| Crystal | Symmetry | System | Method | Result |
|---|---|---|---|---|
| β-digallium triselenide | - | Bi_Se (site 2 of 3), on 1 of 30 sublattice sites | r2SCAN meta-GGA | a-axis length 6.796 Å; cell length b 11.76 Å; unit-cell parameter c 6.726 Å; mean dopant-site bond length (CN = 3) 2.705 Å; ΔV_atom/V_atom 1.116 % |
| magnesium orthogermanate | Imma | Bi_Ge, x_Bi = 25% | r2SCAN meta-GGA | a-axis length 6.060 Å; cell length b 5.984 Å; unit-cell parameter c 8.422 Å; mean dopant-site bond length (CN = 6) 2.202 Å; ΔV_atom/V_atom 5.686 % |